DFT results

- PtZnGe (F4̄3m, no. 216): r²SCAN ⟨V_Bader⟩(Pt) 22.5 Å^3, ⟨V_Bader⟩(Zn) 12.8 Å^3, ⟨V_Bader⟩(Ge) 16.6 Å^3
- MgZrTi3S8 (R-3m): r²SCAN ⟨V_Bader⟩(Mg) 5.7 Å^3, ⟨V_Bader⟩(Zr) 12.3 Å^3, ⟨V_Bader⟩(Ti) 9.1 Å^3, ⟨V_Bader⟩(S) 27.3 Å^3
- Ca₃Mg₂In₉ (Immm, no. 71): r²SCAN ⟨V_Bader⟩(Ca) 16.2 Å^3, ⟨V_Bader⟩(Mg) 8.5 Å^3, ⟨V_Bader⟩(In) 33.2 Å^3
- CaAs₂ (Pnma, no. 62): r²SCAN ⟨V_Bader⟩(Ca) 14.0 Å^3, ⟨V_Bader⟩(As) 27.7 Å^3
- Ba2Sn(OH)8 (P21/c): r²SCAN ⟨V_Bader⟩(Ba) 24.5 Å^3, ⟨V_Bader⟩(Sn) 10.0 Å^3, ⟨V_Bader⟩(O) 16.6 Å^3, ⟨V_Bader⟩(H) 2.2 Å^3
- Cu3Cr4(PO4)6 (P-1): r2SCAN+U ⟨V_Bader⟩(Cu) 10.2 Å^3, ⟨V_Bader⟩(Cr) 7.7 Å^3, ⟨V_Bader⟩(P) 2.7 Å^3, ⟨V_Bader⟩(O) 13.2 Å^3
- Ca₃PbTi₄O₁₂ (Pm, no. 6): r²SCAN ⟨V_Bader⟩(Ca) 11.5 Å^3, ⟨V_Bader⟩(Pb) 17.9 Å^3, ⟨V_Bader⟩(Ti) 6.8 Å^3, ⟨V_Bader⟩(O) 12.5 Å^3
- Cs₂Hg₂P₂Se₆ (C2/m, no. 12): r2SCAN+rVV10 ⟨V_Bader⟩(Cs) 38.3 Å^3, ⟨V_Bader⟩(Hg) 30.4 Å^3, ⟨V_Bader⟩(P) 15.7 Å^3, ⟨V_Bader⟩(Se) 35.1 Å^3
- Fr₂AgAmI₆ (Fm3̄m, no. 225): r2SCAN+rVV10 ⟨V_Bader⟩(Fr) 47.7 Å^3, ⟨V_Bader⟩(Ag) 19.7 Å^3, ⟨V_Bader⟩(Am) 22.2 Å^3, ⟨V_Bader⟩(I) 50.3 Å^3
- Zr₃Zn₅ (Cmmm, no. 65): r²SCAN ⟨V_Bader⟩(Zr) 16.0 Å^3, ⟨V_Bader⟩(Zn) 18.2 Å^3
- Sr₂ZnGe (P2₁/m, no. 11): r²SCAN ⟨V_Bader⟩(Sr) 22.6 Å^3, ⟨V_Bader⟩(Zn) 32.7 Å^3, ⟨V_Bader⟩(Ge) 41.3 Å^3
- K3EuV2O8 (P21/m): r²SCAN ⟨V_Bader⟩(K) 19.1 Å^3, ⟨V_Bader⟩(Eu) 15.1 Å^3, ⟨V_Bader⟩(V) 7.4 Å^3, ⟨V_Bader⟩(O) 16.5 Å^3